Simulation summary

With Stillinger-Weber (force field), we obtain for Hg4 S2 Se1 Te1 (No. 115) (remark: without LO-TO splitting) a top optical phonon of 336 cm⁻¹.
Calculations on Au1 Ga1 Li2 (No. 216) (under 15 GPa) with PET-OMAD-S (machine-learned potential) (remark: without LO-TO splitting) yield a top optical phonon of 482 cm⁻¹.
With DFT (PBEsol), we obtain for Si1 Ti1 (No. 65) (under uniaxial strain of -1.2% in the [001] direction) (remark: without LO-TO splitting) a top optical phonon of 373 cm⁻¹.
Calculations on CrVAs2 (P-3m1) with PET-OMat-S (machine-learned potential) (remark: without LO-TO splitting) yield a top optical phonon of 280 cm⁻¹.
With rVV10, we obtain for MoHfS4 (P-6m2) (remark: without LO-TO splitting) a top optical phonon of 406 cm⁻¹.
With DFT (PBE), we obtain for In1 N3 Y2 (No. 164) (remark: without LO-TO splitting) a top optical phonon of 548 cm⁻¹.
Calculations on ordered Mg0.5Zn0.5O (No. 122) (under biaxial strain of +1% in the (100) plane, other dimensions fixed) with DFT (PBEsol) (remark: without LO-TO splitting) yield a top optical phonon of 527 cm⁻¹.
With DFT (PBE), we obtain for Bi1 Na1 S1 Se1 (No. 160) (remark: without LO-TO splitting) a top optical phonon of 216 cm⁻¹.
Calculations on PbTiI6 (R3) with PET-OMat-S+D3(BJ) (machine-learned potential) (remark: without LO-TO splitting) yield a top optical phonon of 184 cm⁻¹.
With DFT (PBEsol), we obtain for delta-WN (No. 187) (under biaxial strain of -1.5% in the (11-20) plane) (remark: without LO-TO splitting) a top optical phonon of 511 cm⁻¹.
With SevenNet-0 (machine-learned potential), we obtain for Hf2 K1 O6 Y1 (No. 123) (remark: without LO-TO splitting) a top optical phonon of 794 cm⁻¹.
With PBE+D3(BJ), we obtain for ordered W0.5Mo0.5Se2 (No. 59) (under uniaxial strain of -0.5% in the [010] direction) (remark: without LO-TO splitting) a top optical phonon of 339 cm⁻¹.
Calculations on B2 CoAl with DFT (PBE) (remark: without LO-TO splitting) yield a top optical phonon of 327 cm⁻¹.
With DFT (LDA), we obtain for Ca1 Cl1 F1 (No. 216) (at the lattice parameters of PbFCl) (remark: without LO-TO splitting) a top optical phonon of 200 cm⁻¹.
With DFT (PBEsol), we obtain for Ag1 Ni2 Sn1 (No. 225) (remark: without LO-TO splitting) a top optical phonon of 210 cm⁻¹.
With MACE-MPA-0 (machine-learned potential), we obtain for Hf1 O6 Sr2 Ti1 (No. 87) (remark: without LO-TO splitting) a top optical phonon of 795 cm⁻¹.